DFT results

When the reaction RuO(CH3)F3* + H* → RuOF3* + CH4* on the Ru(0001) surface is calculated with optB88-vdW//rev-vdW-DF2 (remark: this method puts whole depositions too far uphill), the reaction energy for separately adsorbed reactants and products is -0.15 eV.

When the reaction [C2H5O]* + Hf(NMe2)4 → NMe2* + [C2H5O]Hf(NMe2)3 (Hf(NMe2)4 = tetrakis(dimethylamido)hafnium) at a full inhibitor layer of ethanol (bound by EtOH → C2H5O* + ½ H2; 5.9 per nm²), less one molecule per cell, on clean molybdenum (110) surface (cell footprint 1.54 nm²) is calculated with rev-vdW-DF2//r²SCAN+rVV10 (remark: not checked against measurements; the reference layer relaxed to a lower form; the separated products may be too high), the reaction energy including product desorption, relative to the separated reactants is 0.35 eV.